DFT results

r²SCAN with half a core hole gives an O atom (neighbours Ga at 1.88 Å (which has 4 O), In at 2.13 Å (5 O), In at 2.17 Å (6 O); 2.78 Å from the defect) at an O vacancy (charge +2; the missing O was bonded to 2 In, 1 Ga and 1 Zn; nearest metals In at 2.0 Å, Zn at 2.0 Å, In at 2.4 Å, Ga at 2.6 Å and Ga at 3.6 Å) in amorphous oxide with a metal composition of In:Ga:Zn = 2:3:1 (remark: such values missed their lab check; a learned potential made the glass) a shift of the onset of the O K-edge absorption (relative to the same atom without the defect) of -0.55 eV and a shift of the centroid of the O K-edge absorption (relative to the same atom without the defect) of -0.26 eV.

r²SCAN with a full core hole predicts that an O atom (neighbours Ga at 1.97 Å (which has 6 O), In at 2.06 Å (5 O), In at 2.22 Å (6 O), Ga at 2.30 Å (5 O); 2.05 Å from the defect) at an O vacancy (charge +2; the missing O was bonded to 2 In and 1 Ga; nearest metals In at 2.2 Å, In at 2.2 Å, Ga at 2.9 Å, In at 3.1 Å and Ga at 3.2 Å) in amorphous indium-gallium oxide (2:1 In:Ga) (remark: such values missed their lab check; a learned potential made the glass) has a shift of the onset of the O K-edge absorption (relative to the same atom without the defect) of -0.86 eV and a shift of the centroid of the O K-edge absorption (relative to the same atom without the defect) of -0.47 eV.